Computed values

Compound, Symmetry, System, Method, Remark, Result
A15 Nb3Si, Pm-3n, "Li substituting for Nb, 1 in 24", PBEsol, -, D(E) averaged from about 0.4 eV below to about 0.4 eV above E_F 0.912 states/eV per atom
MgIrCuAl, F-43m, "Ni substituting for Ir, 1 in 8", LDA, doubtful, D(E) averaged from about 0.4 eV below to about 0.4 eV above E_F 0.373 states/eV per atom
Zr5NO2, C2/c, -, PBEsol, -, min. optical phonon freq. at Γ (imag. as negative) 116.0 cm⁻¹
Li2La4AgAuO4Se4, I-42m, -, PBEsol, -, orientationally averaged effective hole mass (harmonic average) 0.482 mₑ; mixing energy relative to LiLa2AgO2Se2 and LiLa2AuO2Se2 in the P-4m2 structure -0.199 meV per atom
(100)-oriented KAuCl2 surface, C2/m, thickness t = 12.2 Å, LDA, -, computed energy band gap 3.50 eV
CaYPd4Al2, P-6m2, -, PBEsol, -, min. optical phonon freq. at Γ (imag. as negative) 68.82 cm⁻¹
PtRh2S4, I41/amd, "neutral antisite Pt on the Rh sublattice, cell size N_atoms = 28", r2SCAN, -, D(E) averaged from about 0.4 eV below to about 0.4 eV above E_F 0.497 states/eV per atom
AuAgCu2, P4/mmm, "neutral Au-site vacancy, 32-atom simulation cell, with respect to the elemental phases", TM, doubtful: it includes the strain energy of another functional's geometry, formation energy 1.99 eV
Ta4NiPt3Si4, P-43m, -, PBEsol, -, average volume per atom 16.8 Å³ per atom
Ca4MgTe5, Immm, -, optB88-vdW, -, computed energy band gap 1.85 eV
La2Fe2GeSi, P4mm, "neutral Fe-site vacancy, cell size N_atoms = 24", MS-B86bl, -, D(E) averaged from about 0.4 eV below to about 0.4 eV above E_F 0.827 states/eV per atom
Ag4Cu, Cmcm, "(100) surface, 7.9 Å film", LDA, doubtful, D(E) averaged from about 0.2 eV below to about 0.2 eV above E_F 0.241 states/eV per atom
TaW2S4Se2, Cm, "neutral Se vacancy (next to 1 Ta and 2 W), 27-atom cell", PBEsol, -, D(E) averaged from about 0.4 eV below to about 0.4 eV above E_F 0.404 states/eV per atom
CaAl2Se4, I422, -, evGW0@r²SCAN, -, computed minimum vertical band gap 4.591 eV
OsInO4, P21/c, -, MACE-MPA-0 (machine-learned potential), -, θ_D from the mean sound velocity 407.6 K
Cd3Zn2Se2Te3, Imm2, -, r2SCAN, -, average electron effective mass 0.10 mₑ